Simulation summary

Task: estimate the PET-OMat-S (machine-learned potential) result for a sheet of TaMo3Se5S3.
Answer: E_mix (reference: Mo4Se5S3 and Ta4Se5S3 sheets of the same type) -1.416 meV/atom